Simulation summary

crystal, symmetry, system, functional, remark, result
WIr5Al4, P4/mmm, -, HSE06, -, formation energy -0.98 eV per atom
Pt, Fm-3m, +2% uniaxial strain along [111], PBEsol, -, "resistivity times mean free path, ρλ (in the basal plane) 3.361 10⁻¹⁶ Ω m²; resistivity times mean free path, ρλ (along c) 3.742 10⁻¹⁶ Ω m²; energy relative to the unstrained cell 3.800 meV/atom; uniaxial stress, positive in tension 4.222 GPa"
SnFe3Ge2, P6/mmm, -, BEEF-vdW, -, density of states within about 0.2 eV of the Fermi level 0.875 states/eV per atom; spin polarisation near the Fermi level -20.42 %; largest spin moment on one atom 1.804 μB
NiPt3, Pm-3m, on the lattice of TaPt3, HSE06, -, density of states within about 0.2 eV of the Fermi level 0.722 states/eV per atom; largest spin moment on one atom 1.377 μB
Ir2AgAuSn8, I4/mmm, -, PET-OMat-S (machine-learned potential), -, volume 24.0 Å³ per atom
Zn4SSe3, Cm, -1% biaxial strain in the (001) plane, r²SCAN, -, lattice constant a 12.99 Å; lattice constant b 3.918 Å; lattice constant c 6.908 Å; density 5.079 g/cm³; mean distance to the nearest neighbour 2.385 Å; shortest distance from S to its first shell of neighbours 2.328 Å
HfTiOS, R3m, -, MACE-MPA-0 (machine-learned potential), without LO-TO splitting, highest zone-center phonon 303 cm⁻¹
ordered AuIn0.5Al0.5SSe, P1, -, HISS, -, bulk modulus 27 GPa